First-principles data

rocksalt SrO with 2 Sr replaced by Mg in a supercell of 16 formula units, one quasi-random cell, stress-free, space group Cm, pseudocubic axes a ≤ b ≤ c by PBEsol on r²SCAN+rVV10 geometries (remark: not checked against measurements) -> mean Born effective charge of Mg along a 2.18 e, mean Born effective charge of Mg along b 2.05 e, mean Born effective charge of Mg along c 2.05 e, mean Born effective charge of Sr along a 2.45 e, mean Born effective charge of Sr along b 2.44 e, mean Born effective charge of Sr along c 2.44 e